Computed values

Formula & Space group & System & Functional & Remark & Result \\
\hline
Ga$_{6}$SbBi$_{5}$ & Cm & -4.5% uniaxial strain along [010], other dimensions held & DFT-PBEsol & - & mean NN distance 2.666 angstrom; shortest Bi–neighbor distance in the first coordination shell 2.679 angstrom; d$_{max}$ from Bi to its first coordination shell 2.716 angstrom \\
LuNi$_{2}$Si$_{2}$ & I4/mmm & -2% biaxial strain in the (001) plane & DFT (r2SCAN) & - & cell parameter a 3.812 angstrom; cell length c 9.622 angstrom; volumetric mass density 8.278 g/cm³; mean NN distance 2.400 angstrom; shortest Si–neighbor distance in the first coordination shell 2.265 angstrom; d$_{max}$ from Si to its first coordination shell 2.365 angstrom \\
NbSnSe2Te2 & - & sheet, +2.4% biaxial strain in its plane & DFT (LDA) & doubtful & vacuum work function 5.35 eV \\
SiGe & Ama2 & on the lattice of SiSn & DFT-PBEsol & - & mean NN distance 2.560 angstrom; average of the 4 shortest interatomic distances from the Ge site 2.613 angstrom \\